Crystal; Space group; Theory; Formation enthalpy [eV atom⁻¹]
monoclinic CsGaTe2; C2, No. 5; PBE; -0.71